First-principles data

* CaPt2ScZn in I-4m2: HSE06 atomic volume 20.4 Å^3/atom
* BaTiAs2O8 in P-3: PBEsol static relative permittivity 19.7
* AgGeTi6 in P-6m2: MS1 (remark: doubtful: the average over energy may be far from the value at the Fermi level itself, and can even change the other way) N(E) within ~0.2 eV of EF 1.055 states/eV per atom
* V3Ag in Cmmm: LDA heat of formation 0.12 eV/atom
* spinel MgV2O4 in Fd-3m, +3% biaxial strain in the (001) plane, other dimensions held: r2SCAN-L (remark: not the ground state) calculated VBM–CBM gap 0.00 eV
* SeSiTh in I4/mmm: r2SCAN softest optical mode frequency at q = 0 (negative if unstable) -199.1 cm^-1
* AuCu3Mg2 in R-3m: PBEsol electron-phonon resistivity at 300 K 9.1 μΩ·cm
* CaZnGe in P63/mmc: PBEsol atomic volume 21.0 Å^3/atom
* NiPtSi2 in Pmc21, on the lattice of CoNiSi2: r2SCAN+SOC N(E) within ~0.2 eV of EF 0.221 states/eV per atom
* VFeCoIn in F-43m: PBEsol (remark: not the ground state) calculated VBM–CBM gap 0.00 eV
* Na3La2AcTe6 in C2/m: PET-OMat-S (machine-learned potential) polycrystalline transverse sound velocity 1.648 km s⁻¹, Debye temperature ΘD from the average sound velocity 165.3 K
* H6LuNaRu in F-43m, +6.75% shear strain between [110] and [001]: PBEsol energy difference ΔE with respect to the unstrained lattice 6.528 meV atom⁻¹, τ 3.478 GPa
* Al2CuY in Cmcm: vdW-DF-cx (remark: doubtful: it includes the strain energy of another functional's geometry) heat of formation -0.47 eV/atom
* AgSiSr in P63/mmc: r2SCAN softest optical mode frequency at q = 0 (negative if unstable) 67.28 cm^-1
* Ga2PSb in P-4m2: r2SCAN Tr(κL)/3 at 300 K 28.47 W/m-K, in-plane (⊥ c) lattice thermal conductivity at 300 K 30.10 W/m-K, κph ∥ c at 300 K 25.22 W/m-K, direction-averaged lattice contribution to the thermal conductivity at 300 K with every element isotopically pure 29.42 W/m-K
* Pb3S2Se in C2/c, -1.6% biaxial strain in the (001) plane: r2SCAN d_max from S to its first coordination shell 3.024 Å, relative change in the (001) interplanar spacing 1.637 %